When gaseous BMe3(PMe3) (name: trimethyl(trimethylphosphine)boron) is calculated with ωB97M-V//ωB97X-D3(BJ), the cation relaxation energy (E_relaxed − E_neutral geometry) is -0.78 eV.
When gaseous TeMe(OtBu) (name: (tert-butoxo)(methyl)tellurium) is calculated with ωB97M-V//ωB97X-D3(BJ), the cation relaxation energy (E_relaxed − E_neutral geometry) is -0.32 eV.